orthorhombic BiIn₂Ba (space group Cmcm) | r2SCAN+rVV10 | average QTAIM atomic volume of Ba 31.1 Å³ | average QTAIM atomic volume of In 30.7 Å³ | average QTAIM atomic volume of Bi 43.0 Å³
monoclinic Cu₅Rh₂ (space group C2/c) | r²SCAN | average QTAIM atomic volume of Rh 15.2 Å³ | average QTAIM atomic volume of Cu 11.1 Å³